fcc Cu(111)/CsCl-type RuAl(110) interface, from bottom to top, interface supercell of 12:5 surface cells, strain no more than 1.9%, close-packed rows 5° off those of the crystal before by DFT-r2SCAN (remark: an idealized interface) -> interlayer spacing (between the lower Cu and the upper RuAl) 2.20 Å, shortest Cu-Al distance (between the lower Cu and the upper RuAl) 2.54 Å, shortest Cu-Ru distance (between the lower Cu and the upper RuAl) 2.54 Å
Rh (rhodium) in Fm3̄m, no. 225, free-standing 1.14 nm thick (100) film, slab of 6 atomic layers, ordered H adlayer (6.9 atoms/nm²) on the top surface, 300 K, transport along [011] by RPBE on rescaled r2SCAN geometries (remark: not checked against measurements) -> ballistic conductance per width 20.3 G₀/nm, ballistic conductance per cross-sectional area 1.36 ×10¹⁵ S/m², ratio to the bulk's ballistic conductance per area 0.603, ratio to the bulk's conductivity (at the same constant relaxation time) 0.424, ratio to the clean film's ballistic conductance (along the same crystal direction) 0.756